Calculations on orthorhombic V3IrRh (Cmmm, orthorhombic) with vdW-DF (remark: doubtful: it includes the strain energy of another functional's geometry) yield an energy relative to the composition-weighted average of V3Rh2 and V3Ir2 in their I4/mmm forms of -2.342 meV per atom.